elementary step SiI3OCH(CH3)2* + * → SiI2OCH(CH3)2* + I* on C54-TiSi2(111) with Si termination; RPBE//rev-vdW-DF2; E_TS − E(gas-phase reactant): 0.79 eV